Simulation summary

| Compound | Symmetry | System | Theory | Remark | Result |
|---|---|---|---|---|---|
| (0001) In₃ScZr₃ surface | P6₃/m | 4.9 Å thick layer | r²SCAN | - | E_surf 1.2 J m-2 |
| (001) Mo₂V surface | C2/m | 17.4 Å thick layer | DFT-LDA | doubtful: it includes the strain energy of another functional's geometry | E_surf 3.3 J m-2 |
| ordered In₀.₅Ga₀.₅S₀.₁₂₅Se₀.₈₇₅ | Cm | neutral sulfur-on-indium antisite defect (site 3 of 4), 48-atom simulation cell | DFT-LDA | - | calculated widest gap in the density of states around E_F 0.375 eV; calculated energy gap between occupied and unoccupied states 0.000 eV |
| ordered Zn₀.₂Cd₀.₂Hg₀.₆S₀.₄Te₀.₆ | Pm | - | PET-OMat-S+D3(BJ) (machine-learned potential) | - | frequency of the highest optical mode at Γ in the computed cell 301.8 cm^-1; ΔH_mix relative to Cd₂Hg₃S₂Te₃ (R3m) and Zn₂Hg₃S₂Te₃ (R3m) -1.802 meV per atom |
| Au₂CuSnTe₄ | I-42m | neutral interstitial hydrogen, 32-atom cell, chemical potentials of the pure elements | r²SCAN | doubtful: it includes the strain energy of another functional's geometry | E_f 0.7 eV |
| HgPb₃Sn₂Te₆ | Pm | - | r²SCAN | doubtful: the cells may differ in a second way, such as a distortion that only some of them made, so their differences needn't come from the stated change | a 7.886 Å; cell parameter along the c axis 11.25 Å |
| AuCaLaPd | - | thin film exposing the (110) face, ~10 Å thick, outermost Au replaced by Ag | GGA-PBEsol | - | near-Fermi-level density of states (DOS, window half-width ≈ 0.2 eV) 0.827 states/eV per atom |
| CaMg2LaAg4 | R-3m | neutral Ag vacancy (14-fold site), 32-atom cell, from the pure elements | SevenNet-0 (machine-learned potential) | - | E_f 0.5 eV |
| InPt₂ScSr | I-4m2 | substitutional cadmium impurity at the indium site, 1 out of 5 | GGA-PBEsol | - | ΔE_sub 0.5 eV |
| (11-20) AsBaTl surface | P3m1 | 6.9 Å thick layer | DFT-LDA | - | electron affinity (EA) 2.9 eV |
| C₄Hf₄Zr | I4/m | - | HSE | - | near-Fermi-level density of states (DOS, window half-width ≈ 0.4 eV) 0.219 states/eV per atom |
| Al₆CuTi | Cmmm | neutral copper-on-titanium antisite defect, 32-atom simulation cell | BEEF-vdW | - | near-Fermi-level density of states (DOS, window half-width ≈ 0.4 eV) 0.395 states/eV per atom |
| (11-20) Al₃NbTi₂ surface | P-3m1 | 9.0 Å thick layer | v2-sregTM | - | near-Fermi-level density of states (DOS, window half-width ≈ 0.2 eV) 0.866 states/eV per atom |
| Al₄BaO₇ | Pmn2₁ | - | GGA-PBEsol | - | ε(0) 11 |
| NbO2I | Pnma | - | rev-vdW-DF2 | - | median optical excitation energy 4.305 eV |
| Y2Mo2O7 | Fd-3m | H substituting for O (next to 4 Y), 1 in 28 | r²SCAN | - | near-Fermi-level density of states (DOS, window half-width ≈ 0.4 eV) 0.231 states/eV per atom; spin polarisation in the vicinity of the Fermi level 99.89 %; total magnetic moment per cell 17 μB; largest local spin magnetic moment μ_spin 1.398 μB |
| Hf2ZrIr9 | P4/mmm | - | GGA-PBEsol | - | bulk modulus 304 GPa |
| Ge₃Mo₅ | C2/c | substitutional bismuth impurity at the germanium site (next to 10 Mo), 1 out of 12 | GGA-PBEsol | - | near-Fermi-level density of states (DOS, window half-width ≈ 0.4 eV) 0.730 states/eV per atom |
| Pd₅Te | Cmmm | - | GGA-PBEsol | - | near-Fermi-level density of states (DOS, window half-width ≈ 0.2 eV) 0.712 states/eV per atom; Hill-averaged shear modulus G_H 40.33 GPa; E_Hill 112.5 GPa; isotropic Poisson ratio (VRH) 0.395; longitudinal wave speed c_L in a polycrystal 4.451 km s⁻¹; transverse elastic wave velocity in the polycrystal 1.854 km s⁻¹ |
| K3Sb2 | C2/c | - | sX-LDA | - | calculated band-gap energy 0.0 eV |
| AsO₄Pd | I4₁md | - | GGA-PBEsol | - | average volume per atom 11 Å³ per atom |
| Cl₆Cs₂Zr | Fm-3m | neutral zirconium interstitial, 36-atom simulation cell | HSE | - | total magnetic moment per cell 2 μB; largest local spin magnetic moment μ_spin 1.106 μB |
| ordered In₀.₂Ga₀.₈As₀.₄Sb₀.₆ | I-4m2 | substitutional tellurium impurity at the antimony site (next to 4 Ga), 1 out of 15 | HSE | doubtful | ΔE_sub 0.3 eV |
| ClSc | R-3m | 2D slab, 3L | rev-vdW-DF2 | - | work function 4.6 eV |
| ordered LuMo₀.₅W₀.₅N₃ | R3 | - | DFT-LDA | doubtful: it includes the strain energy of another functional's geometry | ΔH_mix relative to LuWN₃ (R3c) and LuMoN₃ (R3c) 2.126 meV per atom |
| In2Ga2STe5 | Cm | neutral S-on-Te antisite (next to 1 Ga and 2 In), 30-atom cell, from the pure elements | DFT-LDA | doubtful: it includes the strain energy of another functional's geometry | E_f -0.5 eV |
| Fe6PtPdNi2 | P4mm | Cr substituting for Fe (site 3 of 6), 16.7% Cr | PBEsol+DMFT | - | largest local d moment surviving at long times in the paramagnet 2.435 μB; max. d-shell μ_inst 3.049 μB |
| ZrTi2TaGe2 | P4mm | - | r²SCAN | - | elastic constant C33 306.9 GPa; elastic constant C44 88.30 GPa; isotropic Poisson ratio (VRH) 0.288; longitudinal wave speed c_L in a polycrystal 5.544 km s⁻¹; transverse elastic wave velocity in the polycrystal 3.025 km s⁻¹; Θ_D (elastic) 390.2 K |
| RuNiGaAl | Pmmm | - | HSE | - | bulk modulus 205 GPa |
| Cu₂NiSc₃ | Cmmm | neutral scandium-on-copper antisite defect, 24-atom cell, chemical potentials of the pure elements | HSE | doubtful: it includes the strain energy of another functional's geometry | E_f 2.0 eV |
| As₂Eu₂Ge | Cmc2₁ | - | MACE-MPA-0 (machine-learned potential) | - | Θ_D (elastic) 211.6 K |
| (110) ordered Ta₀.₅Nb₀.₅W surface | P4/mmm | 6.8 Å thick layer | r2SCAN+SOC | - | work function 4.8 eV |